compound  space group  case  functional  remark  result
Zn₂Rh₃Ba  #191  -2.4% biaxial strain in the (0001) plane  vdW-DF-C09  doubtful: the average over energy may be far from the value at the Fermi level itself, and can even change the other way  density of states N(E) averaged over approximately EF ± 0.2 eV 1.154 states/eV per atom
Ru₈Nb  #139  -  PET-OMat-S (machine-learned potential)  -  Hill shear modulus 127.9 GPa; Young's modulus (Voigt–Reuss–Hill average) 331.1 GPa; C11 447.7 GPa; C12 144.7 GPa; C13 210.3 GPa; C33 392.0 GPa
Pb₂TiMnLa  #119  -  LDA  not the ground state; doubtful; without LO-TO splitting  maximum zone-center phonon frequency (no LO-TO splitting) 246 cm^-1
Pd₆RhW  #123  -  HSE12  -  density of states N(E) averaged over approximately EF ± 0.4 eV 0.504 states/eV per atom
LiLuNiGe  F-43m  -  GGA-PBEsol  without LO-TO splitting  maximum zone-center phonon frequency (no LO-TO splitting) 408 cm^-1
HMnOI  #26  -1% biaxial strain in the (010) plane  r²SCAN  -  unit cell dimension a 3.728 Å; b-axis lattice constant 6.567 Å; unit-cell parameter c 10.93 Å; crystallographic density Dx 4.937 g cm⁻³; mean nearest-neighbor separation 1.765 Å; minimum first-shell distance around I 2.859 Å
Mo₂CrNbC₂N₂  #164  +1.5% uniaxial strain along [11-20]  PET-OMat-S (machine-learned potential)  -  V/N 10.1 A^3/atom
FeScSrBaO₆  #216  -  GGA-PBEsol  not the ground state  V/N 12.1 A^3/atom